DFT results

* potassium zinc arsenide (KZnAs) in P-6m2, wavelength: 630, thickness: 600, diameter: 10, bias: 0.5, gap: HSE06, bands: semilocal: AMSET (on r2SCAN's bands) photodiode electron mobility μ<sub>n</sub> 627.9 cm²/Vs, μ<sub>h</sub> (photodiode) 93.3 cm²/Vs